Compound; System; Method; Remark; Result
the gas-phase dissociation Ru(acac)(cod) → Ru(cod) + acac; acac: acetylacetonato, cod: 1,5-cyclooctadiene; ωB97M-V//ωB97X-D3(BJ); not checked against measurements; D_0 4.26 eV
surface decomposition of CH3CCH* to CH2CCH* + H* on the Al termination of RuAl(100); -; rev-vdW-DF2; -; "transition-state C–H bond length for the bond being broken 1.82 Å; absolute value of the transition-state imaginary frequency, frozen slab 684 cm⁻¹; Bader charge on the adsorbate in the transition state (net) -2.19 e; zero-point energy contribution to the forward activation barrier -0.19 eV"
electron ionization of gaseous GeCl(NH2)3 with neutral loss of GeCl(NH2)2 to leave NH2⁺ and 2 free electrons; -; r²SCAN-D4//ωB97X-D3(BJ); not checked against measurements; thermodynamic threshold (T = 0 K) 14.50 eV
the gas-phase ion-pair formation e⁻ + ZnHEt → ZnEt⁺ + H⁻ + e⁻; -; r²SCAN-D4//ωB97X-D3(BJ); not checked against measurements; thermodynamic threshold (T = 0 K) 9.64 eV